Task: estimate the r2SCAN+rVV10 result for an O atom (in HO4Ru; bonded to Ru) of reacted RuO4 (turned into HO4Ru (with H from the slab, on Ge)) on Ge(100)-(2×1):H,OH with one of each on every dimer and all OH along the same edge of the row (coverage 0.78 × 10¹⁴ cm⁻²) (remark: other products may be lower).
Answer: oxygen–ruthenium bond length 1.64 angstrom and height relative to the topmost heavy atom of the surface before adsorption 2.5 angstrom